First-principles data

Task: estimate the DD-PBE0 on HSE06 geometries result for Sb on Sn's site next to Zn on Sn's site in rutile SnO2 (space group P42/mnm) (charge 0, spin 1/2, about Cs symmetry, nucleus: Sn with 6 O at 2.00 to 2.13 Å, 2.13 Å from the atom with the most spin) (remark: the isotropic part lacks core polarization).
Answer: ¹¹⁹Sn isotropic hyperfine parameter 144 MHz and anisotropic part (A∥ − a)/2 of the ¹¹⁹Sn hyperfine interaction 5.45 MHz